Calculated properties

monoclinic NbMoS2Se2 (C2/m, monoclinic) by rVV10 => average volume per atom 20.8 Å³/atom
tetragonal HfMoN (P4/nmm, tetragonal) by HISS => density of electronic states g(E) within roughly 0.4 eV on either side of the Fermi level 0.276 states/eV per atom